Calculated properties

| formula | case | method | remark | result |
|---|---|---|---|---|
| Cl2 on an unpassivated Si0.5Ge0.5(100) film surface, buckled dimers, primitive (2×2) reconstruction | coverage 0.82 per nm², reacted: split into 2 × Cl (on Si), 1 Cl-Cl bond opened | r²SCAN+rVV10 | one random arrangement of the alloy | shortest bond from adsorbate Cl to surface Si 2.07 Å |
| H3O⁺-assisted acid hydrolysis of the Ge-Ge σ bond in Ge(OH)3-GeH3 in water (cluster model of germanium) | 3 further explicit waters, etchant at 1 mol/L, associative path | B3LYP-D4/C-PCM | this method missed its lab check; probably too high, as the hydronium must stay beside the bond; ωB97M-V's barriers for Ge and SiGe are far above those from measured etch rates | Gibbs energy rise at 25 °C (between the two points that set ωB97M-V's barrier) 217.8 kJ/mol |